Cu(C$_2$H$_5$)* on Al/Cu-terminated η2-CuAl(001), Miller indices in the b < c < a setting by rev-vdW-DF2 -> closest Cu(ads)–Al(surf) contact 2.46 angstrom, minimum Cu(ads)-Cu(surf) bond distance 2.49 angstrom, closest C(ads)–Al(surf) contact 2.17 angstrom, adsorbate Cu–C bond length 2.11 angstrom, longest carbon-hydrogen bond length in the adsorbate 1.12 angstrom, d(C–C) in the adsorbate 1.53 angstrom